Calculated properties

When the barium copper oxide BaCu2O4 (C2/m) is calculated with r²SCAN+U, the density is 4.97 g/cm³ and the energy above competing phases is 41 meV/atom.
We ran r²SCAN+rVV10 on copper(II) chloride (Pnnm) and found that its density is 3.52 g/cm³, its energy above competing phases is 6 meV/atom and its cohesive energy is 3.05 eV/atom. As measured, CuCl2 (C2/m) has a cohesive energy of 2.85 eV per atom (heats of formation). As measured, CuCl2 (tolbachite, C2/m) has a density of 3.4 g/cm³.
We ran r²SCAN+rVV10 on the lutetium platinum carbide Lu2PtC (R-3m) and found that its density is 13.00 g/cm³, its energy above competing phases is 151 meV/atom, its cohesive energy is 6.55 eV/atom and its states at Fermi level is 0.02 per eV per atom.
We ran r2SCAN on NaCuAl2Te4 (C2/m) and found that its density is 4.38 g/cm³, its energy above competing phases is 60 meV/atom and its cohesive energy is 3.23 eV/atom.
When the magnesium cadmium arsenide Mg2CdAs2 (Ibca) is calculated with r2SCAN, the density is 4.25 g/cm³, the energy above competing phases is 9 meV/atom and the cohesive energy is 2.63 eV/atom.
We ran r2SCAN on Sr2PaP3 (C2/m) and found that its density is 5.14 g/cm³, its energy above competing phases is 25 meV/atom and its cohesive energy is 4.78 eV/atom.
We ran r²SCAN+U on vanadium monoxide (Cmcm) and found that its density is 5.55 g/cm³. Experimentally, VO (rock salt, Fm-3m) has a density of 5.55 g/cm³ (298.15 K, highly defective lattice, about 15% below X-ray density, pyknometry).
When intermetallic Ba3Bi4 (P213) is calculated with r²SCAN+rVV10, the density is 7.11 g/cm³, the energy above competing phases is 77 meV/atom and the cohesive energy is 3.33 eV/atom.
When intermetallic ScHfPd6 (Fm-3m) is calculated with r2SCAN, the density is 11.39 g/cm³, the energy above competing phases is -8 meV/atom, the cohesive energy is 5.27 eV/atom and the states at Fermi level is 0.18 per eV per atom.
We ran r2SCAN on ordered HfTe0.5Se1.5 (Pm) and found that its density is 7.05 g/cm³ and its energy above competing phases is 7 meV/atom.
When the lithium palladium antimonide LiPdSb (P63/mmc) is calculated with r2SCAN, the density is 7.31 g/cm³, the energy above competing phases is 29 meV/atom, the cohesive energy is 3.32 eV/atom and the states at Fermi level is 0.34 per eV per atom.
We ran r2SCAN on Fe2CoPt (P4/mmm) and found that its density is 11.96 g/cm³, its energy above competing phases is 62 meV/atom, its cohesive energy is 5.15 eV/atom and its states at Fermi level is 0.46 per eV per atom.
When Sr4LaIr (I4/m) is calculated with r2SCAN, the density is 4.14 g/cm³, the energy above competing phases is 14 meV/atom, the cohesive energy is 3.29 eV/atom and the states at Fermi level is 0.78 per eV per atom.
We ran r²SCAN+U+rVV10 on the magnesium titanium chloride Mg2TiCl6 (P-31m) and found that its density is 2.54 g/cm³ and its energy above competing phases is 3 meV/atom.
When Mo2Os2N (P-6m2) is calculated with vdW-DF-cx, the density is 15.40 g/cm³, the energy above competing phases is -19 meV/atom and the states at Fermi level is 0.54 per eV per atom.
When ordered Cd0.25Zn0.75Te (I-42m) is calculated with r2SCAN, the density is 5.65 g/cm³, the energy above competing phases is 6 meV/atom and the cohesive energy is 2.38 eV/atom.
We ran r2SCAN on Li3UO3N (Immm) and found that its density is 6.43 g/cm³ and its cohesive energy is 5.29 eV/atom.
When Cs2HgGeTe4 (C2/c) is calculated with r²SCAN+rVV10, the density is 5.31 g/cm³, the energy above competing phases is 1 meV/atom and the cohesive energy is 2.71 eV/atom.
When ZnBeTe2 (R3m) is calculated with r²SCAN+rVV10, the density is 5.42 g/cm³, the energy above competing phases is 28 meV/atom and the cohesive energy is 3.11 eV/atom.
When ZnAlAsS (R3m) is calculated with r2SCAN, the density is 3.89 g/cm³, the energy above competing phases is 3 meV/atom and the cohesive energy is 3.52 eV/atom.
We ran r²SCAN+U on K2Ni3TeO8 (P21/c) and found that its density is 4.39 g/cm³ and its energy above competing phases is 11 meV/atom.
We ran r²SCAN+U on the cobalt tin tantalum oxide CoSnTa2O8 (P-421m) and found that its density is 7.95 g/cm³ and its energy above competing phases is 20 meV/atom.
We ran r2SCAN on magnesium bismuthide (I-42d) and found that its density is 5.20 g/cm³, its energy above competing phases is -95 meV/atom and its cohesive energy is 2.27 eV/atom. Measurements on Mg3Bi2 (P-3m1) find a density of 5.945 g/cm³ (298 K).
When rock-salt lanthanum phosphide is calculated with r2SCAN, the density is 5.04 g/cm³, the energy above competing phases is -235 meV/atom and the cohesive energy is 5.48 eV/atom. Experimentally, it has a density of 5.18 g/cm³ (cubic) and a cohesive energy of 1050 kJ/mol (heats of formation).